VCoP (Pnma) by r2SCAN => quadrupole coupling size (Co) 9.73 MHz, highest NQR line (Co) 2.05 MHz, field gradient Vzz (P) 0.24 ×10²¹ V/m², field gradient's asymmetry (P) 0.48
Cu2MnSnTe3S (Cm) by r2SCAN+rVV10 => quadrupole coupling size (S) 16.2 MHz, highest NQR line (S) 8.11 MHz
C16H19BrO2S (P-1) by r2SCAN+rVV10 => quadrupole coupling size (Br) 547 MHz, highest NQR line (Br) 273 MHz
CaLaPdZn (Amm2) by r2SCAN => quadrupole coupling size (La) 15.1 MHz, highest NQR line (La) 3.02 MHz, field gradient Vzz (Pd) 10.2 ×10²¹ V/m², field gradient's asymmetry (Pd) 0.95, quadrupole coupling size (Pd) 163 MHz, highest NQR line (Pd) 43.5 MHz
Hf5PdSb3 (P63/mcm) by r2SCAN => quadrupole coupling size (Sb) 23.5 MHz, highest NQR line (Sb) 6.78 MHz
PbRhIO6 (P312) by r2SCAN => quadrupole coupling size (I) 124 MHz, highest NQR line (I) 37.1 MHz, field gradient Vzz (O) -13.1 ×10²¹ V/m², field gradient's asymmetry (O) 0.95, quadrupole coupling size (O) 8.09 MHz, highest NQR line (O) 2.16 MHz
Sr3CaMn3TiO12 (Pma2) by r2SCAN+U => quadrupole coupling size (Ti) 20.8 MHz, highest NQR line (Ti) 4.46 MHz
CaMgCuAl (C2/m) by r2SCAN => quadrupole coupling size (Mg) 4.94 MHz, highest NQR line (Mg) 1.47 MHz, field gradient Vzz (Cu) 1.69 ×10²¹ V/m², field gradient's asymmetry (Cu) 0.02, quadrupole coupling size (Cu) 9.01 MHz, highest NQR line (Cu) 4.50 MHz
Ti2Mn3Ge (P63/mmc) by r2SCAN => quadrupole coupling size (Mn) 28.9 MHz, highest NQR line (Mn) 8.15 MHz, field gradient Vzz (Ge) -6.02 ×10²¹ V/m², field gradient's asymmetry (Ge) 0.53, quadrupole coupling size (Ge) 28.5 MHz, highest NQR line (Ge) 4.64 MHz
Ti2Ta2Zn (Fmmm) by r2SCAN => quadrupole coupling size (Ta) 838 MHz, highest NQR line (Ta) 179 MHz, field gradient Vzz (Zn) -6.65 ×10²¹ V/m², field gradient's asymmetry (Zn) 0.62, quadrupole coupling size (Zn) 19.6 MHz, highest NQR line (Zn) 5.53 MHz
C6H12Cl2MnN4O2 (P21/c) by r2SCAN+rVV10 => quadrupole coupling size (O) 8.56 MHz, highest NQR line (O) 2.36 MHz, field gradient Vzz (Cl) 3.70 ×10²¹ V/m², field gradient's asymmetry (Cl) 0.35, quadrupole coupling size (Cl) 7.31 MHz, highest NQR line (Cl) 3.72 MHz
MgAm2VO6 (C2/m) by r2SCAN+U => quadrupole coupling size (V) 5.99 MHz, highest NQR line (V) 1.22 MHz